Calculated properties

Formula; Space group; Case; Method; Remark; Result
one extra H2O molecule (intact or dissociated into two OH groups) in low-density a-InGaZnO₄ (5.53 g/cm³); -; at a site beside a void where it rests at charge 0 as two hydroxyls, with O bonded to Ga at 1.97 Å, In at 2.15 Å, and O bonded to Ga at 1.93 Å, In at 2.16 Å, Fermi level at the conduction band minimum, against water vapour; DFT-r2SCAN; "a learned potential made the glass; not checked against measurements, and a related check on crystals missed; without dispersion; one site in one model"; formation energy in charge state 0 -0.95 eV
unimolecular decomposition of CFI₂(g) to CI₂(g) and F(g); -; -; CCSD(T)//ωB97X-D3(BJ); not checked against measurements; energy required to break the bond at T = 0 K 4.17 eV
SiO₂/Si(001) stack; -; "Si dangling bond (backed by three O) with added Cl (charge 0; 2.9 Å into the amorphous SiO2 from the interface; nearest its centre are Si at 1.0 Å, Cl at 1.0 Å and O at 2.1 Å) in a stack"; PBEsol on HSE06 geometries; "atoms' shifts narrowly missed their lab check; one small model of the interface"; "defect-induced initial-state Si 2p core-level shift for one atom 1.0 Å from the defect center 0.95 eV; defect-induced initial-state O 1s core-level shift for one atom 2.1 Å from the defect center 0.26 eV; defect-induced initial-state O 1s binding-energy shift averaged over 2 atoms 2.2 Å from the defect center 0.28 eV; defect-induced initial-state O 1s binding-energy shift averaged over 2 atoms 3.5 Å from the defect center 0.03 eV; defect-induced initial-state Si 2p core-level shift for one atom 3.6 Å from the defect center 0.14 eV; defect-induced initial-state O 1s binding-energy shift averaged over 2 atoms 3.6 Å from the defect center 0.00 eV"
F on O's site in amorphous In-Ga-Zn oxide (In:Ga:Zn = 2:1:3); -; at an O site originally bonded to Ga at 1.84 Å, Zn at 2.00 Å, Ga at 2.15 Å, In at 2.18 Å; DFT-r2SCAN; "a learned potential made the glass; not checked against measurements; one site in one model"; "ΔE_rxn of O vacancy filling (½F₂ reference, charge 0 → +1, E_F = E_C, negative when favored) -4.80 eV; ΔE_rxn of O vacancy filling (½F₂ reference, charge +2 → +1, E_F = E_C, negative when favored) -4.14 eV"
amorphous mixed oxide of indium, gallium and zinc in the atomic proportions 1:1:2; -; "metal with a share of the trapped electrons at an O vacancy holding one H (charge -1; with two electrons trapped on metals)"; r2SCAN ΔSCF; "not checked against measurements; a learned potential made the glass; most sites may ionize in a larger cell; most sites include a lasting rearrangement of the glass; most sites are probably less stable than at charge +1"; 1σ spread of the In 3d core-level binding-energy shift over 14 sites where that atom is In 0.25 eV
wurtzite cadmium sulphide; P6₃mc, hexagonal; copper incorporated on the cadmium sublattice; DD-RSH-CAM; "a charge may not be stable; a lower state may be missing; this method missed its lab check on levels"; "zero-phonon line (ZPL) for electron capture at q = 0 0.51 eV; lattice reorganization energy λ (e⁻ capture, initial q = 0) 0.29 eV; average phonon energy for electron capture in charge state 0 28 meV; lower-bound Huang-Rhys factor for capture of an electron by the defect with charge 0 10.4; classical ΔE_b for nonradiative electron capture at charge 0 0.05 eV"
freestanding (011)-oriented Hf₀.₅Zr₀.₅O₂ thin film 8 cation layers thick, cut from the ferroelectric orthorhombic Pca2_1 phase; -; polarization along c, alternating Hf and Zr planes, 3 O per 37 Å² cell on each surface replaced by 2 F each; r2SCAN+rVV10; "not checked against measurements; includes the effect of the field from its faces' net charge"; "half the slab's total excess 2D stress along the 5.25 Å lattice vector (tensile positive) -1.55 N/m; excess in-plane normal force per unit width per face perpendicular to the 5.25 Å cell edge (positive in tension) -1.57 N/m; unsigned excess shear stress τ per film face along the cell's 5.25 Å side 0.02 N/m"
atomic S adsorbed on Ru(0001), with a full layer of H in fcc hollows; -; coverage 0.99 per nm²; RPBE; not checked against measurements; electronic adsorption energy ΔE_ads, exothermic negative -3.74 eV
reaction TaCp(CO)2* → Ta(CO)2* + (Cp)* on Si-terminated TaSi2(10-12); -; -; RPBE//rev-vdW-DF2; "this method puts whole depositions too far uphill; the surface itself rearranges"; ΔE_rxn (species adsorbed separately) 0.71 eV
gas-phase reaction BF3(PMe3) → BF3 + PMe3; -; -; r2SCAN-D4//PBE0-D3(BJ); this method missed its lab check; reaction enthalpy for bond cleavage at 298 K 74.8 kJ/mol
HfO₂(-111) (monoclinic, hydroxylated, 2.3 terminal OH nm⁻² + 2.3 bridging OH nm⁻²); -; "O atom (bonded to C and Si; accepting an H bond from O) of intact adsorbed (3-aminopropyl)triethoxysilane, adsorbate coverage of 0.76 per nm²"; HSE06 ΔSCF on r2SCAN+rVV10 geometries; "not checked against measurements; partly dissociated, with a bond stretched by over 18%; a bond of the surface opens"; core-level O 1s binding-energy shift (relative to O bonded to C and Si in gaseous APTES) -0.37 eV
rutile-structured TiO₂; -; C2 structure, (100) film constrained to the MoO₂ lattice; DFT-PBEsol; not checked against measurements; "softest optical mode frequency at Γ (24 atoms per cell, LO-TO splitting not included) 46 cm^-1; highest optic-mode wavenumber at the Brillouin-zone centre (cell of 24 atoms, LO–TO splitting omitted) 798 cm^-1"
Co cluster with 4 atoms on θ-TaN(0001), the next N sites being fully occupied by NH; -; lowest-energy geometry found, no chemical reaction with the support; RPBE; "the same calculation in r2SCAN+rVV10 missed its lab check; rests on an intact structure that is metastable against reacting with the surface; an idealized termination"; energy required to break up into separate 2- and 2-atom clusters on the surface 1.67 eV
diamond cubic silicon; -; tin–iron defect pair (Sn_Si–Feᵢ), charge +1, spin 3/2, about C2v symmetry, nucleus: Fe with 9 Si at 2.42 to 2.79 Å and 1 Sn at 2.76 Å, part of the defect and with the most spin; DFT-HSE06; -; "Voronoi spin population of the atom 2.773 electrons; integrated s spin density inside the atomic PAW sphere 0.017 electrons; integrated p spin density inside the atomic PAW sphere 0.016 electrons; atomic d spin population ρ_d (PAW sphere) 2.705 electrons"
Si₄O₅N₂ with an amorphous structure; -; one Ne atom, in the ring of 6 Si, 1 N and 5 O forming one cell's limiting constriction, whose centre lies 2.07 Å from the nearest atom of the undistorted network, shortest contact 2.35 Å for Ne···O; r2SCAN on r2SCAN+rVV10 geometries; "not checked against measurements; a learned potential made the glass"; "activation energy of permeability (peak of the lowest-barrier path across the glass, gas-phase reference) 0.78 eV; diffusion energy barrier ΔE_diff (top of the easiest pathway through the glass, with the lowest-energy site as zero) 0.84 eV"
amorphous mixed oxide of indium, gallium and zinc in the atomic proportions 4:1:1; -; "O atom (bonded to 3 In; 2.81 Å from the defect) at interstitial H (charge +1; as a hydroxyl; nearest metals In at 2.6 Å, Zn at 2.6 Å, In at 2.7 Å, In at 2.8 Å and Ga at 3.2 Å)"; HSE06 on r2SCAN geometries; "such values missed their lab check; a learned potential made the glass"; ¹⁷O quadrupolar coupling constant C_Q 6.33 MHz
5-layer stack of WS2 in AbA BcB CbC BaB AcA stacking; -; stacking order: bottom → top, anions: uppercase; r2SCAN+rVV10; not checked against measurements; "interlayer binding energy per interface 22.42 meV/Å^2; electrostatic potential step Δφ across the slab (vacuum above minus below) -163.6 mV; 2D sheet polarization normal to the plane (positive toward the top) -1.449 pC/m"
Ru-capped fcc Al(111) (thin cap, melt-quenched); -; surface cell of 111 Å², layer of 29 atoms/nm², ensemble average over 2 samples; r2SCAN + Boltzmann transport; "this method missed its lab check; a learned potential made the layer; so thin a layer can crystallize, which makes the result depend on the cell"; "complement of the specularity parameter, 1 - p (0 for specular scattering) 0.914; dρ/d(1/t) per surface in the thick-film limit 8.66 μΩ cm nm"
Si at the Σ9 (221)[1-10] symmetric tilt grain boundary in bcc Mo; -; 1.12 solute atoms per nm²; DFT-r2SCAN; this method missed its lab check; impurity segregation energy at its preferred segregation site, relative to its preferred site in bulk molybdenum (negative if bound) -1.44 eV
wurtzite CoO(0001) with 5.7 bridging OH per nm² (a model of native cobalt oxide); -; "reaction O-H* + HfCl4 → O-HfCl3* + HCl at a full inhibitor layer of aniline (bound by aniline + OH* → C6H6N* + H2O; 3.6 per nm²), cell footprint 1.40 nm², gas pressure set to 10 Pa"; transition-state theory on rev-vdW-DF2//r2SCAN+rVV10; "not checked against measurements; a higher saddle may lie on the way; from a constrained structure, not a true saddle; the rate leaves out the wait in a deeper state, so may be far too fast; this method nearly closes the oxide's gap; with estimated vibrations"; "lg(r_net / s⁻¹) per site, competing pathways excluded, T = 150 °C 1.2; lg(r_net / s⁻¹) per site, competing pathways excluded, T = 250 °C 3.4; lg(r_net / s⁻¹) per site, competing pathways excluded, T = 350 °C 4.0"
O* on clean Pt(111); -; 0.94 adsorbates per nm²; r2SCAN+rVV10; the program warned about an electronic state; "surface deformation energy 0.26 eV; interaction energy between the deformed adsorbate and the deformed surface -4.47 eV; nonlocal correlation contribution to the adsorption energy (dispersion) -0.12 eV; ΔZPVE upon adsorption 0.08 eV; highest harmonic wavenumber of the adsorbate 439 cm^-1"
hydroxylated monoclinic ZrO2(-111), with 4.5 bridging OH per nm²; -; "reaction O-H* + Ru(tmm)(CO)3 → O-Ru(CO)3(tmm·H)* (Ru(tmm)(CO)3 = tricarbonyl(trimethylenemethane)ruthenium) at a full inhibitor layer of trimethoxy(propyl)silane (bound by Si(nPr)(OMe)3 + H* → SiC5H13O2* + CH4O; 2.3 per nm²), less one molecule per cell,, 1.33 nm² cell, gas at 10 Pa"; transition-state theory on r2SCAN+rVV10; "not checked against measurements; from a constrained structure, not a true saddle; the product can fall back, so it assumes a further step that takes 1 s; the true top may be higher; with estimated vibrations"; "lg(r_net / s⁻¹) per site, competing pathways excluded, T = 150 °C -10.1; lg(r_net / s⁻¹) per site, competing pathways excluded, T = 250 °C -10.5; lg(r_net / s⁻¹) per site, competing pathways excluded, T = 350 °C -11.0"
the reaction Mo((CH3)3CNH2)((CH3)3CN)N* → Mo((CH3)3CN)N* + (CH3)3CNH2* on Mo/N-terminated β-Mo2N(001); -; -; harmonic transition-state theory on rev-vdW-DF2; this method missed its lab check on barriers; "log10 k_f(200 °C) in s⁻¹ 3.0; log10 k_f(300 °C) in s⁻¹ 4.9; log10 k_f(400 °C) in s⁻¹ 6.3"
wurtzite AlN with B on 16.7% of the cation sites; -; (0001) film at -1% biaxial strain, one quasi-random Al40B8N48 cell, uniform polarization reversal through the layered hexagonal structure; DFT-PBEsol; "the same calculation in r2SCAN+rVV10 missed its lab check; real films switch at far lower fields"; "theoretical intrinsic coercivity from the steepest slope of the polarization-reversal path, forward 40.0 MV/cm; E_c,int from the path's maximum slope, backward direction 39.5 MV/cm"